With RPBE, we obtain for hexagonal Mo1 N2 Ti1 (space group P6̄m2) a V/N of 10.0 Å³ per atom.
With GGA-PBE, we obtain for orthorhombic C4 Hf3 Ti1 (space group Cmmm) a DOS within ~0.2 eV of EF of 0.143 states/eV per atom.
With GGA-PBE, we obtain for tetragonal BaTiO3 (space group P4mm) a formation energy from the elements of -3.07 eV atom⁻¹. As measured, it has a formation enthalpy of -1653 kJ/mol (298 K).
Calculations on HfTiO4 (space group P21212) (+1.5% shear strain between [100] and [010]) with GGA-PBEsol yield a minimum optical phonon frequency ω_min at the Γ point (imaginary modes negative) of 109.2 cm⁻¹, an average high-frequency dielectric constant of 6.101 and a n_avg (long-wavelength limit, mean over directions) of 2.470. When HfTiO4 (orthorhombic, Pbcn) is measured, the refractive index is 2.08 (film, at 550 nm, as deposited, XPS Hf:Ti 0.48:0.52).